Relaxed structures from a DFT study of Ga at the Σ3 (112)[1-10] symmetric tilt grain boundary in fcc Cu

They can include metastable forms and reference structures, such as a clean host or a free molecule. Learned potentials proposed many of the starting structures, and made any amorphous part.

A periodic cell (Cu231Ga), relaxed in r2SCAN with the first 20 atoms held:
232
Lattice="5.0567 6.1932 0 -5.0567 6.1932 0 0 0 42.5377" pbc="T T T"
Cu 0 0.061 0.922
Cu -1.264 4.151 0.874
Cu 1.264 4.15 0.874
Cu -2.528 6.254 0.922
Cu 0 6.254 0.922
Cu 2.528 6.254 0.922
Cu -1.264 10.344 0.874
Cu 1.264 10.344 0.874
Cu -2.529 3.63 40.982
Cu 0 3.63 40.982
Cu 2.529 3.63 40.982
Cu 0 9.823 40.982
Cu -3.793 5.758 41.424
Cu -1.264 5.758 41.424
Cu 1.264 5.758 41.424
Cu 3.793 5.758 41.424
Cu -1.264 1.926 42.401
Cu 1.264 1.926 42.401
Cu -1.264 8.119 42.401
Cu 1.264 8.119 42.401
Cu 0.001 2.33 2.024
Cu -2.527 8.523 2.024
Cu 0.001 8.523 2.024
Cu 2.53 8.523 2.024
Cu -3.791 6.583 2.958
Cu -1.263 6.583 2.958
Cu 1.266 6.583 2.958
Cu 3.794 6.583 2.958
Cu -2.526 4.498 3.234
Cu 0.003 4.498 3.235
Cu 2.531 4.498 3.235
Cu 0.003 10.691 3.235
Cu -1.262 2.538 4.209
Cu 1.267 2.538 4.209
Cu -1.262 8.732 4.209
Cu 1.267 8.732 4.209
Cu 0.001 0.491 5.031
Cu -2.527 6.684 5.031
Cu 0.001 6.684 5.031
Cu 2.53 6.684 5.031
Cu -1.264 4.62 5.553
Cu 1.265 4.62 5.553
Cu -1.264 10.813 5.553
Cu 1.265 10.813 5.553
Cu 0 2.587 6.396
Cu -2.528 8.78 6.396
Cu 0 8.78 6.396
Cu 2.529 8.78 6.396
Cu -3.793 6.711 7.157
Cu -1.265 6.711 7.157
Cu 1.263 6.71 7.157
Cu 3.792 6.711 7.157
Cu -2.531 4.651 7.799
Cu -0.003 4.651 7.799
Cu 2.526 4.651 7.799
Cu -0.003 10.844 7.799
Cu -1.267 2.598 8.582
Cu 1.262 2.598 8.582
Cu -1.267 8.791 8.582
Cu 1.261 8.791 8.582
Cu -0.004 0.532 9.319
Cu -2.532 6.725 9.32
Cu -0.004 6.725 9.32
Cu 2.524 6.725 9.319
Cu -3.798 4.665 10.01
Cu -1.27 4.665 10.011
Cu 1.259 4.665 10.01
Cu 3.787 4.665 10.011
Cu -0.005 2.607 10.769
Cu -2.533 8.8 10.77
Cu -0.006 8.8 10.77
Cu 2.523 8.8 10.769
Cu -3.799 6.738 11.497
Cu -1.27 6.738 11.498
Cu 1.258 6.738 11.498
Cu 3.786 6.738 11.497
Cu -2.537 4.675 12.205
Cu -0.007 4.675 12.204
Cu 2.521 4.676 12.206
Cu -0.008 10.869 12.206
Cu -1.272 2.615 12.961
Cu 1.256 2.616 12.963
Cu -1.272 8.808 12.967
Cu 1.256 8.809 12.963
Cu -0.009 0.555 13.68
Cu -2.538 6.748 13.679
Cu -0.008 6.748 13.68
Cu 2.52 6.748 13.68
Cu -3.803 4.685 14.391
Cu -1.274 4.685 14.387
Cu 1.256 4.685 14.391
Cu 3.783 4.685 14.394
Cu -0.011 2.626 15.165
Cu -2.54 8.818 15.169
Cu -0.009 8.818 15.169
Cu 2.519 8.819 15.165
Cu -3.806 6.763 15.858
Cu -1.276 6.761 15.856
Cu 1.255 6.763 15.859
Cu 3.781 6.762 15.86
Cu -2.541 4.693 16.563
Cu -0.012 4.693 16.564
Cu 2.516 4.695 16.569
Cu -0.011 10.889 16.57
Cu -1.278 2.633 17.387
Cu 1.246 2.635 17.39
Cu -1.278 8.835 17.386
Cu 1.255 8.828 17.391
Cu -0.018 0.583 18.028
Cu -2.552 6.775 18.018
Cu -0.004 6.776 18.018
Cu 2.518 6.776 18.029
Cu -3.811 4.69 18.734
Cu -1.278 4.683 18.726
Cu 1.255 4.691 18.733
Cu 3.779 4.698 18.737
Cu -0.018 2.67 19.697
Cu -2.555 8.877 19.698
Cu -0.003 8.877 19.699
Cu 2.518 8.863 19.698
Cu -3.832 6.732 20.161
Ga -1.279 6.736 20.156
Cu 1.273 6.733 20.161
Cu 3.777 6.728 20.162
Cu -1.281 4.353 21.139
Cu 1.253 4.363 21.134
Cu -1.28 10.562 21.132
Cu 1.244 10.556 21.134
Cu -1.279 2.135 22.139
Cu 1.243 2.14 22.142
Cu 1.256 8.334 22.142
Cu -0.019 0.032 22.213
Cu -2.552 6.224 22.218
Cu -0.008 6.224 22.218
Cu 2.516 6.225 22.213
Cu -1.278 8.338 22.161
Cu -2.543 3.953 23.305
Cu -0.016 3.953 23.305
Cu 2.512 3.957 23.301
Cu -0.014 10.151 23.301
Cu -3.81 5.89 24.25
Cu -1.28 5.89 24.251
Cu 1.25 5.889 24.25
Cu 3.777 5.889 24.251
Cu -0.016 1.783 24.509
Cu -2.544 7.977 24.504
Cu -0.014 7.978 24.504
Cu 2.514 7.976 24.509
Cu -1.279 3.739 25.492
Cu 1.249 3.739 25.49
Cu -1.28 9.931 25.489
Cu 1.248 9.932 25.491
Cu -2.543 5.786 26.319
Cu -0.014 5.785 26.319
Cu 2.514 5.785 26.32
Cu -0.015 11.978 26.32
Cu -1.277 1.658 26.833
Cu 1.251 1.658 26.831
Cu -1.277 7.852 26.831
Cu 1.251 7.851 26.831
Cu -2.542 3.69 27.679
Cu -0.013 3.69 27.679
Cu 2.515 3.69 27.678
Cu -0.014 9.883 27.678
Cu -3.805 5.762 28.443
Cu -1.276 5.763 28.442
Cu 1.252 5.762 28.443
Cu 3.78 5.762 28.443
Cu -0.01 1.63 29.081
Cu -2.539 7.824 29.081
Cu -0.01 7.824 29.081
Cu 2.518 7.824 29.081
Cu -1.275 3.684 29.865
Cu 1.254 3.684 29.865
Cu -1.275 9.878 29.864
Cu 1.253 9.877 29.865
Cu -2.538 5.753 30.604
Cu -0.01 5.753 30.604
Cu 2.519 5.753 30.604
Cu -0.009 11.946 30.604
Cu -1.272 1.621 31.295
Cu 1.256 1.621 31.295
Cu -1.272 7.815 31.294
Cu 1.256 7.814 31.295
Cu -2.536 3.681 32.053
Cu -0.008 3.681 32.052
Cu 2.521 3.681 32.052
Cu -0.008 9.874 32.052
Cu -3.8 5.745 32.782
Cu -1.271 5.745 32.782
Cu 1.257 5.745 32.782
Cu 3.785 5.745 32.782
Cu -0.006 1.616 33.49
Cu -2.534 7.809 33.489
Cu -0.006 7.809 33.489
Cu 2.522 7.809 33.49
Cu -1.27 3.678 34.246
Cu 1.259 3.678 34.246
Cu -1.27 9.871 34.247
Cu 1.258 9.871 34.246
Cu -2.533 5.74 34.964
Cu -0.004 5.74 34.964
Cu 2.524 5.74 34.964
Cu -0.005 11.933 34.964
Cu -1.268 1.613 35.676
Cu 1.261 1.613 35.676
Cu -1.268 7.806 35.676
Cu 1.26 7.806 35.676
Cu -2.532 3.674 36.451
Cu -0.003 3.674 36.452
Cu 2.525 3.674 36.452
Cu -0.003 9.867 36.452
Cu -3.795 5.732 37.143
Cu -1.267 5.732 37.143
Cu 1.262 5.732 37.143
Cu 3.79 5.732 37.143
Cu -0.001 1.61 37.851
Cu -2.53 7.803 37.851
Cu -0.002 7.803 37.851
Cu 2.527 7.803 37.851
Cu -1.265 3.669 38.678
Cu 1.263 3.669 38.678
Cu -1.265 9.863 38.678
Cu 1.263 9.863 38.678
Cu -2.529 5.721 39.306
Cu 0 5.721 39.306
Cu 2.528 5.721 39.306
Cu 0 11.914 39.306
Cu -1.263 1.607 40.012
Cu 1.265 1.607 40.012
Cu -1.264 7.8 40.012
Cu 1.265 7.8 40.012

A periodic cell (Cu231Ga), relaxed in r2SCAN with the first 20 atoms held:
232
Lattice="5.0567 6.1932 0 -5.0567 6.1932 0 0 0 42.5377" pbc="T T T"
Cu 0 0.061 0.922
Cu -1.264 4.151 0.874
Cu 1.264 4.15 0.874
Cu -2.528 6.254 0.922
Cu 0 6.254 0.922
Cu 2.528 6.254 0.922
Cu -1.264 10.344 0.874
Cu 1.264 10.344 0.874
Cu -2.529 3.63 40.982
Cu 0 3.63 40.982
Cu 2.529 3.63 40.982
Cu 0 9.823 40.982
Cu -3.793 5.758 41.424
Cu -1.264 5.758 41.424
Cu 1.264 5.758 41.424
Cu 3.793 5.758 41.424
Cu -1.264 1.926 42.401
Cu 1.264 1.926 42.401
Cu -1.264 8.119 42.401
Cu 1.264 8.119 42.401
Cu 0.001 2.329 2.024
Cu -2.527 8.522 2.024
Cu 0.001 8.523 2.025
Cu 2.53 8.522 2.024
Cu -3.791 6.581 2.958
Cu -1.263 6.581 2.958
Cu 1.265 6.581 2.958
Cu 3.794 6.581 2.958
Cu -2.526 4.496 3.236
Cu 0.003 4.496 3.236
Cu 2.531 4.496 3.236
Cu 0.002 10.689 3.236
Cu -1.262 2.535 4.209
Cu 1.266 2.535 4.21
Cu -1.262 8.729 4.21
Cu 1.266 8.729 4.21
Cu 0.001 0.486 5.03
Cu -2.528 6.68 5.03
Cu 0.001 6.68 5.031
Cu 2.529 6.68 5.03
Cu -1.264 4.615 5.555
Cu 1.264 4.615 5.555
Cu -1.264 10.809 5.555
Cu 1.264 10.809 5.555
Cu 0 2.581 6.396
Cu -2.529 8.774 6.396
Cu 0 8.774 6.396
Cu 2.528 8.774 6.396
Cu -3.794 6.704 7.157
Cu -1.266 6.704 7.157
Cu 1.262 6.704 7.157
Cu 3.791 6.704 7.157
Cu -2.532 4.644 7.8
Cu -0.004 4.644 7.801
Cu 2.525 4.644 7.801
Cu -0.003 10.837 7.801
Cu -1.268 2.591 8.582
Cu 1.26 2.591 8.582
Cu -1.268 8.784 8.582
Cu 1.261 8.784 8.582
Cu -0.005 0.524 9.32
Cu -2.533 6.717 9.32
Cu -0.005 6.717 9.32
Cu 2.523 6.717 9.32
Cu -3.799 4.657 10.011
Cu -1.271 4.657 10.011
Cu 1.258 4.657 10.012
Cu 3.786 4.657 10.012
Cu -0.006 2.598 10.769
Cu -2.535 8.791 10.769
Cu -0.006 8.791 10.77
Cu 2.522 8.791 10.77
Cu -3.8 6.728 11.499
Cu -1.272 6.728 11.498
Cu 1.257 6.728 11.498
Cu 3.785 6.728 11.498
Cu -2.537 4.665 12.205
Cu -0.009 4.665 12.205
Cu 2.52 4.665 12.205
Cu -0.009 10.859 12.205
Cu -1.273 2.605 12.964
Cu 1.255 2.605 12.963
Cu -1.273 8.798 12.963
Cu 1.255 8.798 12.964
Cu -0.01 0.544 13.681
Cu -2.539 6.737 13.68
Cu -0.01 6.737 13.681
Cu 2.518 6.737 13.681
Cu -3.804 4.673 14.391
Cu -1.276 4.673 14.391
Cu 1.253 4.673 14.391
Cu 3.782 4.673 14.39
Cu -0.011 2.612 15.169
Cu -2.54 8.805 15.168
Cu -0.012 8.805 15.169
Cu 2.517 8.805 15.168
Cu -3.805 6.749 15.859
Cu -1.277 6.749 15.859
Cu 1.252 6.749 15.86
Cu 3.78 6.749 15.86
Cu -2.542 4.679 16.566
Cu -0.014 4.679 16.565
Cu 2.515 4.68 16.564
Cu -0.013 10.872 16.565
Cu -1.278 2.621 17.394
Cu 1.251 2.621 17.395
Cu -1.279 8.814 17.395
Cu 1.25 8.814 17.394
Cu -0.014 0.571 18.023
Cu -2.543 6.762 18.021
Cu -0.015 6.764 18.023
Cu 2.514 6.766 18.024
Cu -3.808 4.685 18.727
Cu -1.279 4.685 18.727
Cu 1.249 4.689 18.723
Cu 3.778 4.689 18.723
Cu -0.016 2.667 19.695
Cu -2.545 8.858 19.698
Cu -0.016 8.86 19.695
Cu 2.513 8.861 19.699
Cu -3.809 6.72 20.141
Cu -1.28 6.721 20.142
Cu 1.248 6.732 20.145
Cu 3.776 6.731 20.145
Cu -1.281 4.374 21.12
Cu 1.247 4.387 21.11
Cu -1.28 10.579 21.11
Cu 1.248 10.566 21.121
Cu -1.283 2.143 22.106
Cu 1.239 2.153 22.063
Cu -1.27 8.346 22.064
Cu 1.252 8.336 22.107
Cu -0.018 0.041 22.196
Cu -2.546 6.23 22.192
Cu -0.015 6.234 22.196
Cu 2.511 6.236 22.196
Cu -2.544 3.947 23.285
Cu -0.02 3.954 23.277
Cu 2.513 3.959 23.265
Cu -0.012 10.148 23.278
Cu -3.813 5.873 24.24
Cu -1.275 5.874 24.239
Cu 1.251 5.881 24.234
Cu 3.775 5.881 24.234
Cu -0.028 1.781 24.485
Ga -2.541 7.977 24.475
Cu 0.003 7.974 24.487
Cu 2.516 7.973 24.488
Cu -1.28 3.733 25.482
Cu 1.242 3.742 25.485
Cu -1.27 9.936 25.485
Cu 1.252 9.926 25.482
Cu -2.542 5.772 26.323
Cu -0.008 5.784 26.314
Cu 2.515 5.788 26.309
Cu -0.019 11.977 26.313
Cu -1.277 1.661 26.828
Cu 1.256 7.854 26.829
Cu 1.244 1.657 26.851
Cu -1.266 7.851 26.851
Cu -2.539 3.693 27.68
Cu -0.014 3.695 27.677
Cu 2.518 3.699 27.68
Cu -0.008 9.889 27.677
Cu -3.803 5.769 28.442
Cu -1.273 5.769 28.441
Cu 1.255 5.769 28.438
Cu 3.782 5.769 28.438
Cu -0.011 1.637 29.086
Cu -2.536 7.829 29.084
Cu -0.004 7.83 29.085
Cu 2.521 7.829 29.081
Cu -1.273 3.691 29.866
Cu 1.255 3.691 29.864
Cu -1.271 9.884 29.864
Cu 1.257 9.885 29.866
Cu -2.535 5.758 30.605
Cu -0.007 5.758 30.602
Cu 2.521 5.758 30.601
Cu -0.007 11.951 30.602
Cu -1.271 1.627 31.295
Cu 1.258 1.627 31.295
Cu -1.27 7.82 31.295
Cu 1.259 7.82 31.295
Cu -2.534 3.686 32.054
Cu -0.006 3.687 32.053
Cu 2.522 3.686 32.051
Cu -0.006 9.88 32.053
Cu -3.798 5.75 32.782
Cu -1.269 5.75 32.782
Cu 1.259 5.75 32.781
Cu 3.787 5.75 32.781
Cu -0.005 1.621 33.49
Cu -2.533 7.814 33.49
Cu -0.004 7.814 33.49
Cu 2.524 7.814 33.491
Cu -1.268 3.682 34.247
Cu 1.261 3.682 34.246
Cu -1.268 9.875 34.246
Cu 1.26 9.875 34.247
Cu -2.531 5.744 34.964
Cu -0.003 5.744 34.964
Cu 2.525 5.744 34.964
Cu -0.003 11.937 34.964
Cu -1.267 1.616 35.676
Cu 1.262 1.616 35.676
Cu -1.266 7.809 35.676
Cu 1.262 7.809 35.676
Cu -2.53 3.677 36.453
Cu -0.002 3.677 36.452
Cu 2.526 3.677 36.452
Cu -0.002 9.87 36.452
Cu -3.794 5.735 37.143
Cu -1.266 5.735 37.142
Cu 1.263 5.735 37.142
Cu 3.791 5.735 37.143
Cu 0 1.612 37.851
Cu -2.529 7.805 37.851
Cu -0.001 7.805 37.851
Cu 2.528 7.805 37.851
Cu -1.264 3.671 38.679
Cu 1.264 3.671 38.678
Cu -1.264 9.864 38.678
Cu 1.264 9.864 38.679
Cu -2.528 5.722 39.306
Cu 0 5.722 39.305
Cu 2.529 5.722 39.305
Cu 0 11.916 39.305
Cu -1.263 1.607 40.012
Cu 1.266 1.607 40.012
Cu -1.263 7.801 40.012
Cu 1.266 7.801 40.012

A periodic cell (Cu231Ga), relaxed in r2SCAN with the first 20 atoms held:
232
Lattice="5.0567 6.1932 0 -5.0567 6.1932 0 0 0 42.5377" pbc="T T T"
Cu 0 0.061 0.922
Cu -1.264 4.151 0.874
Cu 1.264 4.15 0.874
Cu -2.528 6.254 0.922
Cu 0 6.254 0.922
Cu 2.528 6.254 0.922
Cu -1.264 10.344 0.874
Cu 1.264 10.344 0.874
Cu -2.529 3.63 40.982
Cu 0 3.63 40.982
Cu 2.529 3.63 40.982
Cu 0 9.823 40.982
Cu -3.793 5.758 41.424
Cu -1.264 5.758 41.424
Cu 1.264 5.758 41.424
Cu 3.793 5.758 41.424
Cu -1.264 1.926 42.401
Cu 1.264 1.926 42.401
Cu -1.264 8.119 42.401
Cu 1.264 8.119 42.401
Cu 0.001 2.33 2.024
Cu -2.527 8.523 2.024
Cu 0.001 8.523 2.024
Cu 2.53 8.523 2.024
Cu -3.791 6.583 2.958
Cu -1.263 6.583 2.959
Cu 1.266 6.583 2.958
Cu 3.794 6.583 2.958
Cu -2.525 4.498 3.235
Cu 0.003 4.498 3.235
Cu 2.531 4.498 3.235
Cu 0.003 10.691 3.235
Cu -1.262 2.538 4.209
Cu 1.267 2.538 4.209
Cu -1.262 8.732 4.209
Cu 1.266 8.732 4.209
Cu 0.002 0.491 5.031
Cu -2.527 6.684 5.031
Cu 0.001 6.684 5.031
Cu 2.53 6.684 5.031
Cu -1.264 4.62 5.554
Cu 1.265 4.62 5.554
Cu -1.264 10.813 5.553
Cu 1.265 10.813 5.554
Cu 0 2.587 6.396
Cu -2.528 8.78 6.396
Cu 0 8.78 6.396
Cu 2.529 8.78 6.396
Cu -3.794 6.71 7.158
Cu -1.265 6.71 7.158
Cu 1.264 6.71 7.158
Cu 3.792 6.71 7.158
Cu -2.531 4.65 7.799
Cu -0.002 4.651 7.799
Cu 2.526 4.65 7.8
Cu -0.003 10.844 7.8
Cu -1.267 2.598 8.582
Cu 1.261 2.598 8.582
Cu -1.267 8.791 8.583
Cu 1.262 8.791 8.582
Cu -0.004 0.532 9.321
Cu -2.533 6.725 9.32
Cu -0.003 6.725 9.32
Cu 2.525 6.725 9.321
Cu -3.797 4.665 10.011
Cu -1.269 4.665 10.01
Cu 1.259 4.665 10.011
Cu 3.788 4.665 10.012
Cu -0.006 2.607 10.77
Cu -2.534 8.8 10.77
Cu -0.004 8.8 10.77
Cu 2.524 8.8 10.771
Cu -3.799 6.737 11.499
Cu -1.27 6.737 11.497
Cu 1.258 6.737 11.499
Cu 3.787 6.737 11.502
Cu -2.535 4.675 12.205
Cu -0.008 4.675 12.205
Cu 2.52 4.675 12.206
Cu -0.006 10.868 12.206
Cu -1.271 2.615 12.967
Cu 1.256 2.615 12.964
Cu -1.271 8.809 12.96
Cu 1.258 8.808 12.964
Cu -0.007 0.555 13.684
Cu -2.536 6.748 13.68
Cu -0.009 6.748 13.68
Cu 2.519 6.748 13.684
Cu -3.8 4.686 14.391
Cu -1.273 4.685 14.391
Cu 1.253 4.686 14.391
Cu 3.783 4.685 14.391
Cu -0.009 2.627 15.171
Cu -2.539 8.817 15.163
Cu -0.008 8.817 15.164
Cu 2.518 8.82 15.171
Cu -3.801 6.762 15.864
Cu -1.275 6.761 15.859
Cu 1.251 6.762 15.863
Cu 3.782 6.768 15.859
Cu -2.535 4.693 16.569
Cu -0.016 4.693 16.569
Cu 2.507 4.689 16.562
Cu -0.002 10.883 16.563
Cu -1.276 2.632 17.399
Cu 1.248 2.627 17.396
Cu -1.277 8.809 17.383
Cu 1.256 8.82 17.396
Cu -0.005 0.589 18.036
Cu -2.539 6.77 18.035
Cu -0.016 6.77 18.034
Cu 2.507 6.781 18.035
Cu -3.775 4.686 18.742
Cu -1.276 4.686 18.742
Cu 1.223 4.685 18.741
Ga 3.78 4.682 18.75
Cu -0.014 2.66 19.714
Cu -2.549 8.844 19.724
Cu -0.005 8.844 19.725
Cu 2.518 8.854 19.715
Cu -3.801 6.725 20.167
Cu -1.277 6.72 20.164
Cu 1.246 6.724 20.167
Cu 3.779 6.734 20.172
Cu -1.279 4.366 21.136
Cu 1.243 4.366 21.143
Cu 1.257 10.559 21.144
Cu -1.278 10.551 21.157
Cu -1.278 2.136 22.136
Cu 1.251 2.136 22.134
Cu -1.278 8.321 22.147
Cu 1.25 8.329 22.134
Cu -0.012 0.035 22.215
Cu -2.542 6.224 22.212
Cu -0.014 6.224 22.212
Cu 2.512 6.228 22.215
Cu -2.541 3.948 23.303
Cu -0.017 3.948 23.302
Cu 2.512 3.947 23.304
Cu -0.012 10.14 23.305
Cu -3.806 5.882 24.247
Cu -1.279 5.884 24.246
Cu 1.248 5.882 24.247
Cu 3.778 5.882 24.246
Cu -0.015 1.777 24.504
Cu -2.544 7.97 24.509
Cu -0.015 7.97 24.509
Cu 2.513 7.97 24.504
Cu -1.279 3.733 25.489
Cu 1.248 3.733 25.489
Cu -1.279 9.926 25.49
Cu 1.25 9.926 25.49
Cu -2.542 5.782 26.317
Cu -0.015 5.782 26.317
Cu 2.514 5.781 26.315
Cu -0.014 11.974 26.315
Cu -1.277 1.654 26.831
Cu 1.251 1.654 26.832
Cu -1.278 7.847 26.833
Cu 1.251 7.847 26.832
Cu -2.542 3.687 27.677
Cu -0.013 3.687 27.677
Cu 2.515 3.687 27.677
Cu -0.013 9.881 27.677
Cu -3.805 5.76 28.44
Cu -1.276 5.76 28.441
Cu 1.252 5.76 28.44
Cu 3.781 5.76 28.44
Cu -0.01 1.628 29.081
Cu -2.539 7.821 29.082
Cu -0.01 7.821 29.082
Cu 2.518 7.821 29.081
Cu -1.274 3.682 29.863
Cu 1.254 3.682 29.864
Cu -1.274 9.876 29.863
Cu 1.254 9.876 29.863
Cu -2.538 5.751 30.603
Cu -0.009 5.751 30.602
Cu 2.519 5.751 30.602
Cu -0.009 11.944 30.602
Cu -1.272 1.619 31.294
Cu 1.256 1.619 31.294
Cu -1.272 7.813 31.294
Cu 1.256 7.813 31.294
Cu -2.536 3.68 32.051
Cu -0.008 3.68 32.052
Cu 2.521 3.68 32.052
Cu -0.008 9.873 32.051
Cu -3.799 5.744 32.781
Cu -1.271 5.744 32.781
Cu 1.257 5.744 32.781
Cu 3.786 5.744 32.781
Cu -0.006 1.615 33.489
Cu -2.534 7.808 33.489
Cu -0.006 7.808 33.489
Cu 2.523 7.808 33.489
Cu -1.269 3.676 34.246
Cu 1.259 3.676 34.246
Cu -1.269 9.87 34.246
Cu 1.259 9.87 34.246
Cu -2.533 5.739 34.964
Cu -0.004 5.739 34.964
Cu 2.524 5.739 34.964
Cu -0.004 11.932 34.964
Cu -1.268 1.612 35.675
Cu 1.261 1.612 35.676
Cu -1.268 7.805 35.676
Cu 1.261 7.805 35.675
Cu -2.532 3.674 36.451
Cu -0.003 3.674 36.451
Cu 2.525 3.673 36.451
Cu -0.003 9.867 36.451
Cu -3.795 5.732 37.143
Cu -1.266 5.731 37.142
Cu 1.262 5.732 37.142
Cu 3.79 5.732 37.142
Cu -0.001 1.609 37.851
Cu -2.53 7.803 37.851
Cu -0.001 7.803 37.851
Cu 2.527 7.803 37.851
Cu -1.265 3.669 38.678
Cu 1.263 3.669 38.678
Cu -1.265 9.862 38.678
Cu 1.263 9.862 38.678
Cu -2.529 5.721 39.306
Cu 0 5.721 39.305
Cu 2.528 5.721 39.306
Cu 0 11.914 39.305
Cu -1.263 1.607 40.012
Cu 1.265 1.607 40.012
Cu -1.263 7.8 40.012
Cu 1.265 7.8 40.012
